Calculated properties

[rev-vdW-DF2 on r²SCAN+rVV10 geometries] Cr adatom on free-standing graphene with a hexavacancy (one six-membered ring missing) whose 6 rim atoms are replaced by O (remark: the same calculation in r2SCAN+rVV10 missed its lab check): binding energy (at its deepest site, against the free atom, positive if bound) = 1.41 eV, energy relative to an adatom on the pristine sheet (at its deepest site) = -1.00 eV
[r²SCAN+rVV10] one In atom on free-standing monolayer 1H-MoTe2 with O in place of one Te of the upper face (remark: not checked against measurements): barrier to pass through the sheet from where it lands (from above) = 3.42 eV, barrier to pass through the sheet from where it lands (from below) = 2.82 eV
[r²SCAN+rVV10//rev-vdW-DF2] bond-breaking step RuO₄* → RuO₃* + oxygen adatom on ruthenium (0001) with a preadsorbed CO density of 5.9 nm⁻², slab cell with a surface area of 1.02 nm² (remark: the same calculation in rev-vdW-DF2 missed its lab check on clean surfaces' barriers; the clean surface's value is doubtful): energy of the transition state less that on the clean surface, both relative to the gas = 0.61 eV
[r²SCAN molecular dynamics] initially bare TiN(100), then modified (added O: 1.4 per nm²), recoil ejection of TiO from the surface, kick along the outward normal to the group TiO as a whole, which has 5 Ti-N bonds to the surface and whose Ti lies 1.66 Å below the highest atom, 0.71 nm² cell at 0 K, one trajectory after a recoil of 7.891 eV: force pulling the TiO back (at 167.54 fs) = 0.31 eV/Å
[DFT-r2SCAN] amorphous oxide of Ga and Zn in the atomic ratio 5:1, Ga atom (bonded to 4 O; 3.68 Å from the defect) at interstitial H (charge -1; as H on metal; nearest metals Ga at 1.5 Å, Ga at 2.0 Å, Ga at 3.2 Å, Zn at 3.3 Å and Ga at 3.6 Å) (remark: not checked against measurements; a learned potential made the glass; usually not the lowest form at this charge; includes a lasting rearrangement of the glass; without the cell's charged background, about 0.2 eV higher per unit of positive charge; with the core hole its sign may differ): initial-state Ga 1s binding-energy shift (relative to its element's mean in the defect-free film) = 0.20 eV, initial-state Ga 1s binding-energy shift (relative to the same atom without the defect) = 0.03 eV
[scalar-relativistic LDA] pair of neutral F and Te atoms in vacuum, lowest electronic state obtained, classical binary collision, repulsive part of the potential only, energy in the centre-of-mass frame (remark: not checked against measurements): momentum-transfer cross section (at 100 eV) = 3.20 Å², momentum-transfer cross section (at 300 eV) = 1.96 Å², momentum-transfer cross section (at 1000 eV) = 0.961 Å², momentum-transfer cross section (at 3000 eV) = 0.448 Å²
[RPBE ΔSCF on r²SCAN+rVV10 geometries] gaseous tris(acetylacetonato)indium (In(acac)3), In atom (bonded to 6 O), molecule in isolation (remark: its lab check passed, but lacked some of these elements): core-level In 3d5/2 binding-energy shift (relative to In bonded to 3 C in gaseous InMe3) = -0.75 eV
[DFT-r2SCAN] added Ba atom in a-Si₃N₄, charge 0 e, most stable site in each amorphous cell, cell-averaged (remark: a learned potential made the glass; the guest binds to a flaw of the glass in some cells): Bader charge of Ba = 1.50 e, net spin moment = 0 μB
[ωB97M-V//r²SCAN+rVV10] (0001) surface of fluorinated α-Al₂O₃, 10.2 F atoms/nm², reaction Al(acac)* + 2 F* → Al vacancy + AlF2(acac)(g) at a top Al atom (originally bonded to 3 F and 3 O), 1.37 nm² cell of a rebuilt version of the surface (remark: not checked against measurements; the starting site has a lower form; the surface has many rebuilt forms, and lower ones may exist): desorption energy of the etch product = 5.14 eV
[CCSD(T)//ωB97X-D3(BJ)] gas-phase dissociation thiophene → C4H3S (SMILES [c]1ccsc1) + H (remark: not checked against measurements): bond dissociation energy at 0 K = 4.93 eV
[rev-vdW-DF2] SiBr₂ adspecies on the Si termination of Mo₅Si₃(110) (remark: this method missed its lab check on binding energies): harmonic free energy of adsorption at 10 Pa (200 °C) = -1.30 eV, harmonic free energy of adsorption at 10 Pa (300 °C) = -1.03 eV, harmonic free energy of adsorption at 10 Pa (400 °C) = -0.77 eV
[r²SCAN on PBEsol geometries] HfN (space group #225), Ta randomly substituted for Hf, concentration 6% on the hafnium sublattice, 2.9 per 100 sites overall: density of states at the Fermi level = 0.27 states/(eV atom)